formula; space group; system; method; remark; result
bare β-Si3N4(10-10); -; P atom (bonded to 3 H, and to Si of the surface) of intact adsorbed PH3, coverage 0.76 per nm²; PBEsol ΔSCF on r2SCAN+rVV10 geometries; not checked against measurements; P 2p3/2 CLS relative to P coordinated to 3 H in an isolated PH3 molecule 1.75 eV
a-InGaZnO (In:Ga:Zn = 1:4:1); -; "Ga atom (bonded to 4 O; 3.25 Å from the defect) at an O vacancy holding one H (charge +1; as H on metal; the missing O was bonded to 1 In and 3 Ga; nearest metals Ga at 1.9 Å, Ga at 2.1 Å, Ga at 2.5 Å, In at 2.5 Å and Ga at 3.2 Å)"; r²SCAN; "not checked against measurements; a learned potential made the glass; without the cell's charged background, about 0.2 eV higher per unit of positive charge; with the core hole its sign may differ"; "ΔEB(Ga 1s, initial state) with respect to the pristine-film Ga average 0.24 eV; initial-state Ga 1s core-level shift (CLS) from the same atom's binding energy in the pristine structure 0.00 eV"
amorphous Ga-Zn-O with Ga:Zn = 1:1; -; "O atom (bonded to 2 Ga and 1 Zn; 3.20 Å from the defect) at interstitial H (charge -1; as a hydroxyl; nearest metals Zn at 2.5 Å, Ga at 2.5 Å, Zn at 2.5 Å, Ga at 2.6 Å and Ga at 3.0 Å)"; r²SCAN; "not checked against measurements; a learned potential made the glass; metals trap two of the electrons; includes a lasting rearrangement of the glass; without the cell's charged background, about 0.2 eV higher per unit of positive charge; with the core hole its sign may differ"; "ΔEB(O 1s, initial state) with respect to the pristine-film O average 0.06 eV; initial-state O 1s core-level shift (CLS) from the same atom's binding energy in the pristine structure 0.17 eV"
surface reaction MoF5_ads → MoF4_ads + F_ads on Mo(110) with 7.1 × 10¹⁴ cm⁻² of preadsorbed CH3; -; lateral cell area: 1.12 nm²; harmonic transition-state theory on optB88-vdW//rev-vdW-DF2; "the same calculation in rev-vdW-DF2 missed its lab check on clean surfaces' barriers; the layer rearranges into a higher form than its reference, and a lower one may exist; the barrier may be too high, as the path starts above the reactants' lowest state; may be too fast, as any rise to the separated fragments isn't counted"; "base-10 logarithm of the forward reaction rate constant in s⁻¹ at 200 °C 7.6; base-10 logarithm of the forward reaction rate constant in s⁻¹ at 300 °C 8.5; base-10 logarithm of the forward reaction rate constant in s⁻¹ at 400 °C 9.2"
polar Pca2₁ HfO2 with cation-site fractions of 3.12% Sr and 6.25% Ta; -; fully relaxed, one Hf29Ta2SrO64 SQS, uniform switching through the tetragonal P4_2/nmc structure; r2SCAN+rVV10; -; "volume per cation at the transition state 33.41 Å³; calculated band-gap energy (at the transition state) 4.42 eV"
hexagonal Re; P63/mmc; suspended (10-10)-oriented film, 1.19 nm in thickness,, slab of 10 atomic layers cleaved to leave Re 0.80 Å above the underlying plane on each face; RPBE on rescaled r2SCAN geometries; this method missed its lab check on elements' work functions; WF 4.55 eV
surface reaction CH3CH2OH_ads → CH2CH2OH_ads + H_ads on Ru(0001) with 9.8 × 10¹⁴ cm⁻² of preadsorbed O; -; lateral cell area: 1.02 nm²; RPBE//rev-vdW-DF2; not checked against measurements; reaction energy relative to isolated adsorbed species, without coadsorbate interactions 1.05 eV
Ga_Si close to the interface of the a-SiO2/a-InGaZnO4 heterostructure, model no. 2; -; site in the amorphous SiO2 film, 2.8 Å off interface 1, CN = 4 (O); HSE; one site in one model; "total spin magnetization in charge state -1 0.00 Bohr magnetons; minimum bond length at the Ga atom (Ga–O bond), charge state -1 1.800 Å; IAO partial charge on Ga (charge state -1) 1.20 e"
(10-10) face of α-quartz SiO2 carrying 7.6 vicinal silanol groups per nm²; -; etch step (*O)3SiF + HCl(g) → (*O)2SiClF + *OH (HCl breaking the Si-O back bond), 1.31 nm² slab model; HSE06-D3(BJ)//r2SCAN+rVV10 with a ωB97M-V cluster correction; not checked against measurements; "energy of adsorption before reaction (negative = favourable) -0.50 eV; reaction energy ΔEr (product relative to isolated reactants) 0.26 eV"
low-density amorphous InGaZnO4 (5.24 g/cm³); -; "O atom (bonded to 2 Ga and 1 Zn; 3.70 Å from the defect) at an O vacancy with one H 2.5 Å away (charge -1; as H on metal; the missing O was bonded to 2 In and 2 Zn; the metals nearest to the vacant site are In at 1.7 Å, Zn at 1.8 Å, In at 2.1 Å, Zn at 2.3 Å and Ga at 3.4 Å)"; LAK on r2SCAN geometries; "such values missed their lab check; a learned potential made the glass; it may ionize in a larger cell; metals trap two of the electrons, and in HSE06 such forms are almost never as stable as charge +1"; ¹⁷O NMR quadrupolar coupling parameter C_Q 4.09 MHz
zinc-blende-type AlN alloyed with Ga and La at cation fractions of 4.17% and 4.17%, respectively; -; zero external stress, random alloy modelled by one Al44Ga2La2N48 SQS; HSE06 on r2SCAN+rVV10 geometries; this method missed its lab check; calculated band-gap energy (counting any defect levels) 3.99 eV
cubic ScAl3; Pm-3m; L1₂ structure, uniaxial deformation normal to (100) with the transverse lattice parameters held fixed; r²SCAN; past the first instability in r2SCAN; "stored elastic energy at 15% elongation 171.7 meV/atom; stored elastic energy at 18% elongation 226.0 meV/atom; stored elastic energy at 21% elongation 282.5 meV/atom; stored elastic energy at 24% elongation 341.2 meV/atom; stored elastic energy at 27% elongation 401.5 meV/atom; stored elastic energy at 30% elongation 462.6 meV/atom"
a-InGaZnO (In:Ga:Zn = 1:3:2); -; metal with the most spin at an O vacancy (charge +1); r²SCAN; "not checked against measurements; a learned potential made the glass; this method's Ga and In couplings were 30 to 70% too small in two measured radicals; the isotropic part lacks core polarization; such forms are almost never the stable ones; some sites may ionize in a larger cell"; "⟨A_iso(⁶⁹Ga)⟩ over 26 sites where that is Ga 1646 MHz; lowest ⁶⁹Ga Fermi-contact hyperfine coupling across 26 sites where that is Ga 677 MHz; maximum isotropic hyperfine coupling constant of ⁶⁹Ga over 26 sites where that is Ga 2949 MHz; A_iso of ⁶⁹Ga, 1σ scatter over 26 sites where that is Ga 694 MHz"
gaseous MoCl5(NiPr2); -; name: pentachloro(diisopropylamido)molybdenum; G0W0@ωB97X-D3(BJ)//ωB97X-D3(BJ); "not checked against measurements; spin-contaminated"; "EB of occupied level 13 (numbered from the HOMO, degenerate levels grouped) 13.2 eV; EB of occupied level 14 (numbered from the HOMO, degenerate levels grouped) 13.2 eV; EB of occupied level 15 (numbered from the HOMO, degenerate levels grouped) 13.5 eV; EB of occupied level 16 (numbered from the HOMO, degenerate levels grouped) 13.6 eV; EB of occupied level 17 (numbered from the HOMO, degenerate levels grouped) 13.7 eV; EB of occupied level 18 (numbered from the HOMO, degenerate levels grouped) 13.7 eV"
isolated slab with 8 metal-atom layers built from bulk ferroelectric Pca21 ZrO2 in the (011) orientation; -; c-axis polarization, NH-for-O substitution on both sides of the slab (1 per side, cell area 38 Å²); r2SCAN+rVV10; "the same calculation in HSE06 missed its lab check; it may have no barrier to the lower form; sensitive to the arrangement of H; only metastable; the k-mesh can miss a band edge"; "ionization energy (IE) from the bulk VBM at the face with positive polarization charge 5.59 eV; IE from the bulk valence band edge (P⁻ face) 6.65 eV"
SiBrCl3* → SiCl3* + Br* on Si-terminated ZrSi2(021) (c < a < b); -; -; RPBE//rev-vdW-DF2; DFT didn't follow the whole path; transition-state energy relative to the gas-phase reactant 0.87 eV
AlH2(iPr-amd) adsorbed on Al/Cu-terminated θ-CuAl2(101); -; iPr-amd: N,N'-diisopropylacetamidinate; r2SCAN+rVV10//rev-vdW-DF2; the same calculation in rev-vdW-DF2 missed its lab check on binding energies; "adsorption free energy in the harmonic approximation at 200 °C and 10 Pa -0.32 eV; adsorption free energy in the harmonic approximation at 300 °C and 10 Pa -0.02 eV; adsorption free energy in the harmonic approximation at 400 °C and 10 Pa 0.29 eV"
cubic In2O3; -; tellurium substitutional on oxygen, spin magnetic moments of 1 and 0 μB in charge states +1 and 0, respectively; r2SCAN + one-dimensional multiphonon theory with HSE06 coupling; "one charge is never the lowest (negative U); other routes probably dominate; depends on where the coupling is taken; such values missed their lab check badly, and real capture can be far faster"; direct NMP electron capture cross section, 300 K, charge state +1 5.4e-17 cm²
cubic TiN; Fm-3m; W randomly substituted for Ti, defect-to-lattice-site ratio 2.9:100, corresponding to 6% of the titanium positions; GGA-PBEsol; -; "RMS atomic displacement from lattice sites 0.02 Å; ε_max, largest principal strain against the volume-matched perfect crystal, in any cell, ±2 pp 0.2 %"
theta-Al2O3; C2/m; aluminum vacancy next to an interstitial hydrogen atom, charge +1, spin 3/2, on the Al site with 4 O at a mean 1.77 Å, about Cs symmetry, nucleus: Al with 6 O at 1.84 to 1.96 Å, part of the defect, 3.49 Å from the atom with the most spin; r2SCAN on HSE06 geometries; -; "e²qQ/h of ²⁷Al -6.57 MHz; integrated spin magnetization in the atom's Voronoi volume -0.017 electrons"
a-InGaZnO (In:Ga:Zn = 2:3:1); -; "In atom (bonded to 6 O; 3.69 Å from the defect) at interstitial H (charge -1; as a hydroxyl; nearest metals In at 2.6 Å, Ga at 2.8 Å, In at 2.9 Å, Ga at 3.0 Å and In at 3.1 Å)"; r²SCAN; "such values missed their lab check, which had only other elements; a learned potential made the glass; metals trap two of the electrons, and in HSE06 such forms are almost never as stable as charge +1; includes a lasting rearrangement of the glass"; "¹¹⁵In NQCC (C_Q) -104 MHz; EFG tensor asymmetry 0.80"
perovskite SrTiO3 with 4 Ba for Sr and 4 Zr for Ti in 8 formula units; -; one quasi-random cell, stress-free, space group P1, pseudocubic axes a ≤ b ≤ c; r2SCAN+rVV10; "not checked against measurements; the cell is polar, so this may be a frozen ferroelectric's response; omits the quantum motion that keeps real SrTiO3 non-polar; includes local shifts around the defects"; point-charge polarization with formal ionic charges 13.0 μC/cm2
dissociation of adsorbed SiH2I2 into adsorbed SiHI2 and H on Br-covered, Si-terminated tetragonal MoSi2(112) (6.5 Br nm⁻²); -; lateral cell area: 1.24 nm²; rev-vdW-DF2; "this method missed its lab check on clean surfaces' barriers; the layer has a lower arrangement that the search missed; the surface itself rearranges; the layer rearranges into a higher form than its reference, and a lower one may exist; it binds differently on the clean surface"; change in transition-state energy from the clean surface, with both energies relative to the gas 1.50 eV
Ti segregated to the Σ3 (112)[1-10] coherent twin STGB in body-centred cubic W; -; substituted for W, areal solute concentration 1.36 atoms/nm²; PBEsol + Landauer transport; "the same calculation in r2SCAN missed its lab check on pure metals' clean boundaries; the solute hardly binds there; the solute's site lies off the boundary plane; the functionals differ widely on the added resistance; may not be converged"; "ΔγGB (specific resistance change from the clean GB) 0.074 fΩ m²; resistance-area product 1.04 fΩ m²; ⟨R⟩, average electron reflection probability 48.9 %; Landauer conductance per unit area 0.4713 ×10¹⁵ S/m²"